| Crystal | Space group | Case | Functional | Result |
|---|---|---|---|---|
| orthorhombic AlHf2Si2 | Immm, No. 71 | +1.6% biaxial strain in the (010) plane | r2SCAN+SOC | density of states N(E) averaged over approximately EF ± 0.2 eV 0.398 states/eV per atom; elastic strain energy 6.817 meV per atom; avg. in-plane stress (+ = tension) 3.947 GPa |
| trigonal Sc3AsS2 | P-3m1, No. 164 | - | r2SCAN+SOC | density of states N(E) averaged over approximately EF ± 0.2 eV 0.451 states/eV per atom |